Calculated properties

When a (0 0 1)-oriented rock-salt LiI surface (8.9 Å thin film) is calculated with HSE06@PBE, the calculated band-gap energy is 5.17 eV. As measured, bulk LiI (Fm-3m) has a band gap of 6.0 eV.

We ran HSE06 on Ni_Zn (site 2 of 2) in orthorhombic ordered Mg0.4Zn0.6O (space group Imm2, orthorhombic) (1 out of 9) (remark: doubtful) and found that its calculated maximum bandgap in the neighbourhood of the Fermi energy is 2.674 eV. Experimentally, Mg0.4Zn0.6O (alloy, wurtzite, P63mc) has an optical gap of 4.35 eV (film, 298 K, approximate, excitonic absorption edge, barrier layers, optical transmittance).

We ran PBEsol on monoclinic Ga3Sc2AlP3N3 (space group Cm, monoclinic) and found that its alloy formation enthalpy from the P31m parent compounds Ga3Sc2AlN6 and Ga3Sc2AlP6 is -38.72 meV per atom and its hole eff. mass (directional harmonic avg.) is 0.452 m0.

When a neutral In-on-Ga antisite in In2GaAs3 (space group Cm) (30-atom cell) is calculated with HSE06, the calculated maximum bandgap in the neighbourhood of the Fermi energy is 0.746 eV and the calculated HOMO-LUMO gap is 0.746 eV.

When the (110) surface of zinc-blende MgSe (space group F-43m) (10.5 Å film) is calculated with HSE06@PBE, the calculated band-gap energy is 3.66 eV. Measurements on bulk MgSe (zincblende, F-43m) find a band gap of 4.0 eV.

When neutral v_Ga (site 3 of 3) in trigonal Ga3Al3P5As (space group P3m1, trigonal) (36-atom supercell) is calculated with LDA (remark: doubtful), the total spin magnetic moment of the cell is 0.000 Bohr magnetons and the maximum site-projected spin moment is 0.000 Bohr magnetons.

We ran rev-vdW-DF2 on an ultrathin sheet of rhombohedral GeSb2SeTe3 (space group R3m, rhombohedral) (1 ML) (remark: doubtful) and found that its valence band maximum below the vacuum level is 5.96 eV.

We ran HSE03 on a (1 1 0)-oriented chalcopyrite ZnGeP2 surface (5.8 Å thin film) and found that its calculated band-gap energy is 0.74 eV. Measurements on bulk ZnGeP2 (chalcopyrite, I-42d) find a band gap of 2.2 eV (298 K).